First-principles data

r2SCAN gives a nearest-neighbor Oᵢ–Oᵢ pair in polar orthorhombic hafnia (Pca2₁) (charge +2, at a 3-fold site of O, C1 symmetry, atom: the O with the 2nd shortest nearest-neighbour distance of the defect's 3, with 1 O and 2 Hf as neighbours) an on-site force constant (stiffest axis, with all other atoms held) of 28.9 eV/Å², an on-site force constant (middle axis, with all other atoms held) of 26.1 eV/Å² and an on-site force constant (softest axis, with all other atoms held) of 5.92 eV/Å².